Calculated properties

Within PBEsol ΔSCF on r2SCAN+rVV10 geometries, a Cl atom (in Cl4Ta; bonded to Ta) of reacted TaCl5 (split into Cl4Ta (on In and O) and Cl (on Ga)) on InGaZnO4 (amorphous, 6.9 surface OH per nm²) (surface coverage 0.86 nm⁻²) (remark: not checked against measurements; one small patch, and a learned potential made the glass; the surface is metastable, as it has a lower form; other products may be lower) is found to have a Cl 2p3/2 binding energy shift relative to the average over inequivalent Cl atoms bonded to Ta in gas-phase TaCl5 of -3.00 eV.

The reaction OH* + BuPO3H2 → O2P(OH)Bu* + H2O (BuPO3H2 = butylphosphonic acid) on amorphous WO3 with 4.1 OH per nm² (a model of tungsten's native oxide) (1.46 nm² cell) was studied in ωB97M-V//r2SCAN+rVV10 (remark: not checked against measurements; one patch of a glass that a learned potential made), where its overall energy change of reaction from isolated reactants to isolated products equals -1.17 eV.

An O atom (neighbours In at 2.13 Å (which has 6 O), In at 2.16 Å (6 O), In at 2.16 Å (6 O), In at 2.18 Å (6 O)) in In-Ga-O in the amorphous phase (In:Ga at. ratio 3:1) (quenched structure 1, no defects, broadening of 1 eV, energy axis shifted so the ZnO peak matches experiment) was studied in r2SCAN with half a core hole (remark: not checked against measurements; a learned potential made the glass), where its O K-edge XAS peak cross-section (1st of 2 peaks) equals 1.38 Mb and its absolute height of the 2nd of 2 peaks in the oxygen K-edge absorption spectrum equals 1.12 Mb.

NiAl(110) + 13.0 N/nm² (adsorbed on the bare surface) (A = 0.92 nm² per surface cell) was studied in RPBE//r2SCAN+rVV10 (remark: a rebuilt layer, which a real surface needn't reach; r2SCAN+rVV10 missed its lab check on level shifts), where its E_vac − E_F equals 4.15 eV and its work-function difference, modified minus unmodified surface equals -0.47 eV.